| Compound | System | Method | Remark | Result |
|---|---|---|---|---|
| oxygen vacancy with added NH near the interface of orthorhombic Hf0.5Zr0.5O2(100) on amorphous Al2O3 | d_int = 0.0 Å (in a-Al2O3, from interface #1) | HISS | one site in one model; not checked against measurements | binding energy (positive if bound) relative to a free NH radical (charge 0 before and after) 6.62 eV; binding energy (positive if bound) relative to a free NH radical (Fermi level at the CBM of orthorhombic Hf0.5Zr0.5O2) 6.17 eV |
| an O vacancy with added NH near the interface of amorphous Al2O3 on β-Ga2O3(-201) | 1.1 Å into the amorphous Al2O3 from interface 1 | HISS | one site in one model; not checked against measurements | binding energy (positive if bound) relative to a free NH radical (charge 0 before and after) 7.34 eV; binding energy (positive if bound) relative to a free NH radical (Fermi level at the CBM of β-Ga2O3) 7.34 eV |
| oxygen vacancy with added NH near the interface of orthorhombic HfO2(100) on amorphous SiO2 | offset 0.3 Å from interface no. 1 toward the interior of the orthorhombic HfO2 | r2SCAN meta-GGA | one site in one model; the passivant doesn't stay bonded at the defect; includes a wider rearrangement of the stack; its depth differs with its charge; not checked against measurements | binding energy (positive if bound) relative to a free NH radical (Fermi level at the VBM of orthorhombic HfO2) 3.63 eV |